First-principles data

The O–H complex (Oᵢ–Hᵢ) in α-quartz SiO₂ in P3₂21, trigonal (charge +1, atom: O with 1 O at 1.46 Å and 2 Si at 1.75 to 1.76 Å, bonded to the defect's own O) was studied in r²SCAN, where its QTAIM atomic charge of O in the ground state equals -0.99 e and its change in O Bader charge relative to the perfect crystal equals 0.63 e.
Within r²SCAN on r²SCAN+rVV10 geometries, a surface O atom (bonded to 2 Al, and to Ta of the adsorbate; level with the adsorbate-free surface's top heavy atom) beside the adsorbed product of the step O-H* + TaCl5 → O-TaCl4* + HCl on hydroxylated α-Al₂O₃(0001) termination with 15.3 μ-OH/nm² (coverage = 0.73/nm2) (remark: the product may have lower forms) is found to have a Q_Bader of O (ground state) of -1.34 e and a QTAIM charge of O in the presence of the core hole, including the hole's charge of -0.83 e.
Within r²SCAN on r²SCAN+rVV10 geometries, a surface O atom (bonded to H and Hf, and to Si of the adsorbate; 0.1 Å below the adsorbate-free surface's top heavy atom; one of 2 alike) beside intact adsorbed SiCl4 on amorphous HfO₂ with a surface OH density of 6.7 nm⁻² (coverage = 0.84/nm2) (remark: one small patch, and a learned potential made the glass; at best metastable, as a reacted form is lower) is found to have a Q_Bader of O (ground state) of -1.43 e, a QTAIM charge of O in the presence of the core hole, including the hole's charge of -0.91 e and a difference between the highest and lowest initial-state O 1s shifts of like atoms of 0.11 eV.